First-principles data

[r²SCAN] Heusler MnFe₂Si, Cr_Si defect, substituted fraction x = 1/8 (remark: doubtful): lattice parameter a = 5.573 Å, mean dopant-site bond length (CN = 8) = 2.410 Å, change in average atomic volume = 1.381 %
[HSE06+D3] NbSeSI2 in P-1, sheet, 1 layer: mean distance to the closest neighbouring atom = 2.528 Å, distance between the outermost atomic planes = 4.344 Å, lattice parameter a = 7.100 Å, b = 11.82 Å
[HSEsol] LaTa₂Ir₂ in I4/mmm: incompressibility = 175 GPa
[GGA-PBEsol] (010)-oriented LaNi₂Zn₅ surface in Immm, 10.8 Å slab: DOS within ~0.2 eV of EF = 0.511 states/eV per atom